First-principles data

## AgPO3 (R3m)
rSCAN results
calculated band-gap energy: 1.7 eV

## ordered Ba0.5Ca0.5HfO3 (Pm, No. 6)
PBE0+D3(BJ) results
calculated band-gap energy: 5.9 eV

## CuZrWO6 (P42nm, No. 102), +2% biaxial strain in the (110) plane
PBEsol results
calculated band-gap energy: 0.0 eV

## germanous oxide (P4/nmm, No. 129), at 1 GPa
r2SCAN results
calculated band-gap energy: 1.0 eV

## yttrium orthotantalate (P-4m2, No. 115)
GW (G0W0 from PBE) results
calculated band-gap energy: 3.8 eV
experiment: YTaO4 (phase not stated): optical gap 5.0 eV (luminescence excitation spectrum)

## Pb2Si (Imm2, No. 44), +0.75% uniaxial strain along [100]
LDA results
calculated band-gap energy: 0.0 eV

## Zn4GeSiO8 (I-4), +3.6% shear strain between [001] and [100]
HSE06@PBE results
calculated band-gap energy: 4.2 eV

## Al4Se3S (P3m1)
PBE0@PBE results
calculated band-gap energy: 2.6 eV

## strontium titanium oxide (P4mm, No. 99)
PBE0 results
calculated band-gap energy: 4.0 eV
experiment: SrTiO3 (perovskite): band gap 3.2 eV (n-type anode, band-gap light photon energy)

## ordered Hf0.5Ti0.5N (P4/mmm, No. 123), -1% biaxial strain in the (100) plane
WC results
calculated band-gap energy: 0.0 eV

## ordered Zr0.5Ti0.5Si2 (Pmmn, No. 59), +1% biaxial strain in the (010) plane
LDA results
calculated band-gap energy: 0.0 eV

## LiCa2BiO4 (P4/mmm, No. 123), on the lattice of LiCa2InO4
PBE results
calculated band-gap energy: 0.0 eV

## rutile iron difluoride, on the lattice of MnF2
r2SCAN0 results
calculated band-gap energy: 4.5 eV

## ZrGe2SiSe8 (Imm2, No. 44), at 4 GPa
optB88-vdW results
calculated band-gap energy: 0.0 eV

## ordered SrHf0.5Zr0.5O3 (Fm-3m, No. 225)
HSE06@PBE results
calculated band-gap energy: 5.4 eV

## Hf4Zr3Mn (Pmm2)
LDA results
calculated band-gap energy: 0.0 eV

## zinc-blende carborundum, +1.2% uniaxial strain along [001]
HSE06@PBE results
calculated band-gap energy: 2.2 eV
experiment: unstrained SiC (3C, F-43m): band gap 2.39 eV

## ordered In0.5Ga0.5AlO3 (R3, No. 146)
HSE06@PBE results
calculated band-gap energy: 4.6 eV

## TiTa2Nb3N6 (P3m1, No. 156)
LDA results
calculated band-gap energy: 0.0 eV

## YPd2Sb2 (P4/nmm, No. 129)
PW91 results
calculated band-gap energy: 0.0 eV

## Al2Ge4O11 (P-1, No. 2)
LDA results
calculated band-gap energy: 2.2 eV

## spinel magnesium gallium oxide, -1% biaxial strain in the (001) plane
PBE results
calculated band-gap energy: 3.1 eV

## lanthanum yttriate (P3m1, No. 156), at 10 GPa
HSE06@PBE results
calculated band-gap energy: 5.9 eV

## zinc-blende cadmium(II) sulfide (F-43m, No. 216)
PBE0@PBE results
calculated band-gap energy: 2.8 eV
experiment: band gap 2.4 eV (sphalerite)

## zirconium oxide (P42/nmc, No. 137)
HSE06@PBE results
calculated band-gap energy: 6.1 eV
experiment: band gap 5.8 eV (tetragonal)

## Al4NAs2Sb (R3m, No. 160)
HSE06+D3(BJ) results
calculated band-gap energy: 0.0 eV

## Ta2Mo4CN5 (P3m1, No. 156), +1% biaxial strain in the (0001) plane
PBEsol results
calculated band-gap energy: 0.0 eV

## HfZrTi4N6 (P3m1, No. 156)
RPBE results
calculated band-gap energy: 0.0 eV

## Rh2AuAg (P2/m), on the lattice of Pt2AuAg
AM05 results
calculated band-gap energy: 0.0 eV

## 3C-aluminium nitride, +0.75% uniaxial strain along [111]
PBEsol+D3(BJ) results
calculated band-gap energy: 3.2 eV
experiment: unstrained AlN (zincblende, F-43m): band gap 5.34 eV

## ordered Sn0.375Si0.625 (Cmm2, No. 35), +2% uniaxial strain along [100]
HSE06 results
calculated band-gap energy: 0.4 eV

## cuprite dicopper oxide, +3% uniaxial strain along [111]
GW (G0W0 from PBE) results
remark: doubtful: the result may have an error that comes from the set-up or the analysis
calculated band-gap energy: 1.0 eV
experiment: unstrained Cu2O (Pn-3m): band gap 2.17 eV (yellow exciton series)